With harmonic transition-state theory on r2SCAN+rVV10//rev-vdW-DF2, we obtain for the reaction Mo(N(CH3)2)2* + O* → Mo(CH3NCH2)(N(CH3)2)* + OH* on Mo(110) (remark: the same calculation in rev-vdW-DF2 missed its lab check on barriers) a log10 of the site-normalized forward rate constant in s⁻¹ at unit coverages, 200 °C of -2.4, a log10 of the site-normalized forward rate constant in s⁻¹ at unit coverages, 300 °C of 0.2, a log10 of the site-normalized forward rate constant in s⁻¹ at unit coverages, 400 °C of 2.0 and a log10 of the reverse rate constant in s⁻¹ at 300 °C, per site at unit coverages of 2.6.
Calculations on the surface reaction cyclo[C(C(C)(CH₃))CHCHC(CH₃)CHCH](a) → cyclo[C(C(C)(CH₃))CHCHC(CH₂)CHCH](a) + H(a) on the Ru(0001) facet with harmonic transition-state theory on rev-vdW-DF2 (remark: this method missed its lab check on barriers) yield a log₁₀ of the forward rate constant k_f (s⁻¹) at 200 °C of 8.1, a log₁₀ of the forward rate constant k_f (s⁻¹) at 300 °C of 8.9, a log₁₀ of the forward rate constant k_f (s⁻¹) at 400 °C of 9.4 and a log10 of the reverse rate constant in s⁻¹ at 300 °C, per site at unit coverages of 5.6.
Calculations on the reaction Ti(cyclo[CCHCHCHCH])Cl3* → TiCl3* + cyclo[CCHCHCHCH]* on Si-terminated C54-TiSi2(111) with harmonic transition-state theory on rev-vdW-DF2 (remark: this method missed its lab check on barriers) yield a log₁₀ of the forward rate constant k_f (s⁻¹) at 200 °C of 1.7, a log₁₀ of the forward rate constant k_f (s⁻¹) at 300 °C of 3.7 and a log₁₀ of the forward rate constant k_f (s⁻¹) at 400 °C of 5.1.
With harmonic transition-state theory on rev-vdW-DF2, we obtain for the CCHCHCCCH₂CC + O → CCHCHCCCHCC + OH reaction with all species adsorbed on Ir(211) (remark: this method missed its lab check on barriers) a log10 of the site-normalized forward rate constant in s⁻¹ at unit coverages, 200 °C of -4.9, a log10 of the site-normalized forward rate constant in s⁻¹ at unit coverages, 300 °C of -1.9, a log10 of the site-normalized forward rate constant in s⁻¹ at unit coverages, 400 °C of 0.2 and a log10 of the reverse rate constant in s⁻¹ at 300 °C, per site at unit coverages of 0.5.
With harmonic transition-state theory on rev-vdW-DF2, we obtain for the reaction Rh(C2H4)2(Cp)* + O* → Rh(cyclo[CCHCHCHCH])(C2H4)2* + OH* on Rh(211) (remark: this method missed its lab check on barriers) a log10 of the site-normalized forward rate constant in s⁻¹ at unit coverages, 200 °C of 0.8, a log10 of the site-normalized forward rate constant in s⁻¹ at unit coverages, 300 °C of 2.9, a log10 of the site-normalized forward rate constant in s⁻¹ at unit coverages, 400 °C of 4.4 and a log10 of the reverse rate constant in s⁻¹ at 300 °C, per site at unit coverages of -11.2.